Ru2GeSi (P2_1, monoclinic) was studied in GGA-PBE, where its unit-cell edge length a equals 4.807 Å, its lattice constant b equals 4.816 Å, its cell parameter along the c axis equals 4.825 Å, its D_calc equals 9.005 g/cm3, its nearest-neighbor distance averaged over all atoms equals 2.427 Å and its conventional-cell β equals 91.05 degrees.

Within DFT-LDA, a C-on-N substitution (C_N) (site 2 of 6) in InGa5N6 (P3m1, trigonal) (doped with 5.56% carbon) is found to have a unit-cell edge length a of 3.209 Å, a cell parameter along the c axis of 15.86 Å, a ⟨d⟩ from the doped site to its 4 NNs of 1.949 Å and a relative variation of the volume per atom of 0.503 %.

Within GGA-PBEsol, a Sb-on-Zr substitution (Sb_Zr) in BaSrHfZrO6 (P4/mmm, tetragonal) (site fraction 1/4) is found to have a unit-cell edge length a of 4.146 Å, a cell parameter along the c axis of 16.61 Å, a ⟨d⟩ from the doped site to its 6 NNs of 2.104 Å and a relative variation of the volume per atom of 0.373 %.

Within r²SCAN, Si substituting for Sb in pyrite-type PtSb2 (Pa-3) (1 in 32) is found to have a unit-cell edge length a of 6.486 Å, a ⟨d⟩ from the doped site to its 4 NNs of 2.570 Å and a relative variation of the volume per atom of -0.852 %.